| Crystal | Space group | Case | Functional | Remark | Surface formation energy [J/m2] |
|---|---|---|---|---|---|
| Nb2WMo2(1 0 1) surface | I4/mmm, tetragonal | 9.4 Å film | PBE | - | 3.11 |
| MnZnOTe(11-20) surface | P3m1, trigonal | 7.8 Å film | PBE | - | -0.23 |
| YCo2B2 | I4/mmm | (101) surface, 6.6 Å film | PET-OMat-S (machine-learned potential) | - | 2.37 |
| β-MoGe2(1 1 0) surface | - | 9.4 Å film | PBEsol | doubtful: it includes the strain energy of another functional's geometry | 1.91 |
| RuPdSi4(11-20) surface | R-3m, rhombohedral | 8.0 Å film | PET-OMat-S (machine-learned potential) | - | 1.10 |
| TiAl2(0 1 0) surface | Cmmm, orthorhombic | 12.0 Å film | LDA | - | 1.82 |
| Th2S3-type Ti2O3 | Pnma | (100) surface, 7.9 Å film | PBEsol | doubtful: it includes the strain energy of another functional's geometry | 1.74 |
| Fe5Ni(0 1 0) surface | Cmmm, orthorhombic | 7.8 Å film | EAM (force field) | - | 1.49 |